DFT results

With PBEsol with spin–orbit coupling + Landauer transport, we obtain for H at the Σ5 (310)[001] symmetric tilt grain boundary in bcc W (interstitial, 3.15 solute atoms per nm²) (remark: the same calculation in r2SCAN missed its lab check on pure metals' clean boundaries; may not be converged) a specific resistance added to the clean boundary's of -0.030 fΩ m², a specific resistance of 1.21 fΩ m², a mean electron reflection probability of 49.4 % and a Landauer conductance per area of 0.4084 ×10¹⁵ S/m².